DFT results

PBEsol predicts that the band of the N-C stretch of CH3 bonded to N (mixed with the C-C stretch of CH3 bonded to C; the lower in wavenumber of 2 such; one mode per cell) at the reacting site before the step (O)2Hf(NEtMe)2* + H2O → (O)2Hf(NEtMe)(OH)* + HNEtMe (earlier: Hf(NEtMe)4 binds at O-H and loses NEtMe as HNEtMe, then the grafted group loses NEtMe as HNEtMe to another O-H) on amorphous SiO$_2$ with 4.1 OH/nm² (lateral cell size 1.5 nm²) (remark: one small patch, and a learned potential made the glass) has a mean bond length ⟨r⟩ of the stretching bonds of 1.449 Å.